| crystal | symmetry | system | method | remark | result |
|---|---|---|---|---|---|
| zircon-type hafnium orthosilicate | - | P-vacancy pair (P(Si)–V(O)), charge 0, spin 1/2, about Cs symmetry, nucleus: Hf with 7 O at 2.11 to 2.28 Å, 3.58 Å from the atom with the most spin | HSE | this charge is never the stable one | integrated spin magnetization in the atom's Voronoi volume 0.198 electrons; PAW-sphere s spin population of the atom 0.003 electrons; p-orbital spin population in the atom's PAW sphere 0.005 electrons; atomic d spin population ρ_d (PAW sphere) 0.127 electrons |
| single Mo adatom on Cu(111) covered by one pseudomorphic Ir layer | - | - | transition-state theory on r2SCAN+rVV10 | not checked against measurements; the added element's arrangement is assumed; the prefactor is assumed, and may be tenfold off | rate constant k_ex(25 °C) per path for exchange with a surface atom 7.5 s⁻¹; rate constant k_ex(100 °C) per path for exchange with a surface atom 2300 s⁻¹; rate constant k_ex(250 °C) per path for exchange with a surface atom 1.8e+06 s⁻¹; rate constant k_ex(400 °C) per path for exchange with a surface atom 7.4e+07 s⁻¹ |
| interstitial hydrogen in amorphous indium tungsten oxide (In:W = 5:1) | - | H attached to In (1.81 Å) and a second In (2.11 Å), 2.53 Å from the closest O, charge state q = -1 | r²SCAN | a learned potential made the glass; this method's wavenumbers just missed their lab check | harmonic ν_max of H 1437 cm-1; Bader charge of the hydrogen atom -0.40 e |
| hydroxylated (0001) slab of wurtzite ZnO (bridging OH: 5.6 nm⁻²) | - | F atom (bonded to Mo, and to Zn of the surface) of intact adsorbed MoF6, coverage 0.92 × 10¹⁴ cm⁻² | HSE06 ΔSCF on r2SCAN+rVV10 geometries | not checked against measurements; the slab has an unscreened polarization field; partly dissociated, with a bond stretched by over 18%; a bond of the surface opens | F 1s binding energy shift relative to F bonded to Mo in gas-phase MoF6 -6.08 eV |
| first transition state for acid hydrolysis with H3O⁺ of the SiO2 cluster model Si(OSiH3)F2-OSiH3 at its Si-O bond, in water | - | 6 further explicit waters, etchant at 1 mol/L, associative path; at this point: Si-O forms | B3LYP-D4/C-PCM | - | d(Si–O) for the bond to the leaving group 1.610 angstrom; imag. freq. (abs. value) 157 cm-1; d(Si–O) of the forming bond 2.303 angstrom; angle θ between the incipient bond and the bond to the leaving group (LG) 82 deg |
| α-Al2O3 | R-3c | Mg on Al's site next to interstitial Cu, charge 0, atom: Mg with 6 O at 1.94 to 2.09 Å, 1 Cu at 2.15 Å and 1 Al at 2.48 Å, part of the defect | r²SCAN | - | Mg Bader charge q (ground state) 1.64 e |
| Si(100)-(2×1) with two Cl atoms per dimer, one at each end | - | O atom (in C4H11O3P; bonded to P, and to Si of the surface) of reacted BuPO3H2 (bonded to the surface, from which Cl came loose), coverage 0.42 × 10¹⁴ cm⁻² | PBEsol ΔSCF on r2SCAN+rVV10 geometries | its lab check passed, but had no case like this; other products may be lower | O 1s binding energy (referenced to the vacuum level of the adsorbate-free surface, calibrated to one measured line) 538.45 eV |
| gas-phase dissociation Pt(OH)(dmap) → Pt(OH) + dmap | - | dmap: 1-dimethylamino-2-propoxo | B2GP-PLYP-D3(BJ)//ωB97X-D3(BJ) | not checked against measurements | bond dissociation energy D_0 4.40 eV |
| F diffusion into the stepped Mo(321) surface | - | weakest-bound atom of a 10.8 atoms/nm² F adlayer (6 per supercell), from its preferred adsorption site to its preferred subsurface site in the top 2.15 Å, others still adsorbed | rev-vdW-DF2 + harmonic transition-state theory | not checked against measurements; a lower route may have been missed | common logarithm of the first-order rate constant (s⁻¹) at 200 °C -40.9; common logarithm of the first-order rate constant (s⁻¹) at 300 °C -31.6; common logarithm of the first-order rate constant (s⁻¹) at 400 °C -25.1 |
| NH2/NH-terminated β-Si3N4(0001) (6.0 and 6.0 nm⁻², respectively) | - | reaction N-H* + Al(iBu)3 → N-Al(iBu)2* + isobutane (first ligand exchange), lateral cell size 1.50 nm² | rev-vdW-DF2//r2SCAN+rVV10 | r2SCAN+rVV10 missed its lab check on barriers | reaction barrier with respect to the adsorbed initial state 1.23 eV; ΔE_TS (vs. separated reactants) -0.36 eV; reverse barrier height measured from the adsorbed product state 1.38 eV; overall energy barrier including desorption (largest rise from any state to a subsequent one) 1.23 eV |
| wurtzite GaN | P63mc | Al on Ga's site next to Mn on Ga's site, charge +1, spin 3/2, about C1 symmetry, nucleus: Ga with 4 N at 1.93 to 1.95 Å, 3.24 Å from the atom with the most spin | PBEsol on HSE06 geometries | the isotropic part lacks core polarization | ⁶⁹Ga isotropic hyperfine coupling 29.1 MHz; b(⁶⁹Ga) (axial hf term, A∥ = a + 2b) 2.17 MHz |
| Al-site Ga near the a-Al2O3/a-InGa3Zn2O8 interface | - | 1.8 Å deep in the a-Al2O3 layer measured from interface 1, bonded to 4 O | TASK | one site in one model; shallow levels aren't counted | stable charge state across the a-InGa3Zn2O8 band gap 0.00 e |
| hydroxylated monoclinic ZrO2 (-111) facet with 4.5 μ-OH groups per nm² | - | C atom (bonded to 3 H and N; the higher in binding energy of 2 such) of intact adsorbed 1,3-dimethylimidazol-2-ylidene, coverage 0.75 × 10¹⁴ cm⁻² | r2SCAN ΔSCF on r2SCAN+rVV10 geometries | its lab check passed, but had no case like this; a bond of the surface opens | C 1s binding energy (referenced to the vacuum level of the adsorbate-free surface, calibrated to one measured line) 291.43 eV |
| gas-phase dissociative electron attachment e⁻ + NbCl5(NHMe2) → NbCl5⁻ + HNMe2 | - | - | PBE0-D3(BJ)//ωB97X-D3(BJ) | not checked against measurements | 0 K thermochemical limit for the reaction -1.99 eV |
| tungstenite (tungsten disulphide) | #194 | C-C pair (C(S)–C(S)), 2H polytype, at the measured lattice, charge -1, D3h symmetry, local vibrational mode: the highest of 5, shared by the defect's C and C, 2-fold degenerate | r²SCAN | - | fraction of the mode's kinetic energy on the other of the two defect C atoms 0.48; fractional contribution of one of the defect's two carbon atoms to the kinetic energy of the mode 0.46 |
| siloxane-terminated bare α-quartz SiO2(0001) | - | one impact of a neutral 50 eV Ar atom, θ = 0° from the surface normal, impact parameter b = 1.66 Å (O, top layer) and 1.59 Å (O, depth 0.2 Å), T_slab = 0 K, depth = 0 at the topmost host atom, negative above | r2SCAN molecular dynamics | one trajectory, not a mean | distance of the incident particle from the nearest target atom 549.8 fs into the simulation 2.53 angstrom |